| formula | case | theory | remark | result |
|---|---|---|---|---|
| reaction Ru(Me-amd)2(CO)2* + O* → Ru(Me-amd)2(CO)* + CO2* on Ru(0001) precovered with 7.5 O per nm² | 1.59 nm² cell, Me-amd: N,N'-dimethylacetamidinate | harmonic transition-state theory on optB88-vdW//rev-vdW-DF2 | the same calculation in rev-vdW-DF2 missed its lab check on clean surfaces' barriers; the barrier may be far too high, as the path may not begin at the reactant's lowest pose; the barrier may be too low, as DFT didn't follow the whole path; DFT didn't follow the whole path; may be too fast, as any rise to the separated fragments isn't counted | common logarithm of the rate constant of the forward reaction in s⁻¹ per site, at 200 °C and unit coverages -5.9; common logarithm of the rate constant of the forward reaction in s⁻¹ per site, at 300 °C and unit coverages -2.5; common logarithm of the rate constant of the forward reaction in s⁻¹ per site, at 400 °C and unit coverages -0.1 |
| reaction SiH3Cl* → SiH3* + Cl* on Si-terminated tetragonal MoSi2(112) precovered with 3.6 (Cp) per nm² | 1.65 nm² cell | harmonic transition-state theory on optB88-vdW//rev-vdW-DF2 | the same calculation in rev-vdW-DF2 missed its lab check on clean surfaces' barriers; the barrier may be too high, as the path starts above the reactants' lowest state; the layer rearranges into a higher form than its reference, and a lower one may exist; the search may have missed a lower arrangement of the layer | log10 k_fwd (s⁻¹) at 200 °C -2.0; log10 k_fwd (s⁻¹) at 300 °C 0.4; log10 k_fwd (s⁻¹) at 400 °C 2.0; log10 of the reactive sticking coefficient at 300 °C, neglecting site blocking by the layer -12.1 |
| IrO(hfac)* → IrO* + hfac* on the Ir(100) surface | hfac: hexafluoroacetylacetonate | harmonic transition-state theory on rev-vdW-DF2 | this method missed its lab check on barriers; the saddle is mainly another motion than the bond's breaking | log10 k_fwd (s⁻¹) at 200 °C 8.5; log10 k_fwd (s⁻¹) at 300 °C 9.3; log10 k_fwd (s⁻¹) at 400 °C 9.9; log10(k_rev/s⁻¹) at 300 °C, per site at unit coverages -0.8 |
| C2H4(a) → 2 CH2(a) over the Co/Si-terminated CoSi2(110) facet | - | harmonic transition-state theory on RPBE//rev-vdW-DF2 | - | log10 k_fwd (s⁻¹) at 200 °C -1.5; log10 k_fwd (s⁻¹) at 300 °C 1.1; log10 k_fwd (s⁻¹) at 400 °C 2.9; log10(k_rev/s⁻¹) at 300 °C, per site at unit coverages 0.0; log₁₀ of the surface reaction probability per collision from the gas phase at 300 °C -9.0 |
| reaction Co(iPr-amd)2* → Co(CH3CH(CH2)NC(CH3)NCH(CH3)CH3)(iPr-amd)* + H* on Co/Si-terminated CoSi(100) precovered with 5.1 Cl per nm² | 1.56 nm² cell, iPr-amd: N,N'-diisopropylacetamidinate | harmonic transition-state theory on r2SCAN+rVV10//rev-vdW-DF2 | the same calculation in rev-vdW-DF2 missed its lab check on clean surfaces' barriers; the energy of spin polarization is rev-vdW-DF2's; includes a transfer of charge that depends on the cell, and is probably overstated; the surface itself rearranges; the layer rearranges into a higher form than its reference, and a lower one may exist; the slab's lower magnetic state isn't used; may be too fast, as any rise to the separated fragments isn't counted; may be off by tenths of an eV, from the treatment of spin; may be bound too weakly, as this method favours another spin | log10 k_fwd (s⁻¹) at 200 °C -4.6; log10 k_fwd (s⁻¹) at 300 °C -2.5; log10 k_fwd (s⁻¹) at 400 °C -1.0 |
| TiCl3(a) → TiCl2(a) + Cl(a) on Ti5Si3(0001)-Si/Ti | - | harmonic transition-state theory on r2SCAN+rVV10//rev-vdW-DF2 | the same calculation in rev-vdW-DF2 missed its lab check on barriers; run without spin, with rev-vdW-DF2's change with spin added; the program warned about an electronic state | log10 k_fwd (s⁻¹) at 200 °C 8.2; log10 k_fwd (s⁻¹) at 300 °C 8.9; log10 k_fwd (s⁻¹) at 400 °C 9.5; log10(k_rev/s⁻¹) at 300 °C, per site at unit coverages 4.5 |
| surface step SiI2N(C(CH3)(NCH(CH3)2))(CH(CH3)2)* → I* + SiIN(C(CH3)(NCH(CH3)2))(CH(CH3)2)* on Ni/Si-terminated NiSi (010) (cell setting b < a < c) | - | harmonic transition-state theory on optB88-vdW//rev-vdW-DF2 | the same calculation in rev-vdW-DF2 missed its lab check on barriers | log10 k_fwd (s⁻¹) at 200 °C 12.1; log10 k_fwd (s⁻¹) at 300 °C 12.3; log10 k_fwd (s⁻¹) at 400 °C 12.4; log10(k_rev/s⁻¹) at 300 °C, per site at unit coverages 5.9 |
| reaction Mo((CH3)3CN)2Cl2* → Mo((CH3)3CN)2Cl* + Cl* on Mo(110) precovered with 9.1 NH per nm² | 1.75 nm² cell | harmonic transition-state theory on r2SCAN+rVV10//rev-vdW-DF2 | the same calculation in rev-vdW-DF2 missed its lab check on clean surfaces' barriers; the layer rearranges into a higher form than its reference, and a lower one may exist; the layer has a lower arrangement that the search missed; the barrier may be far too high, as the path may not begin at the reactant's lowest pose; no saddle was found on the path; may be too fast, as any rise to the separated fragments isn't counted | log10 k_fwd (s⁻¹) at 200 °C 9.1; log10 k_fwd (s⁻¹) at 300 °C 10.0; log10 k_fwd (s⁻¹) at 400 °C 10.6 |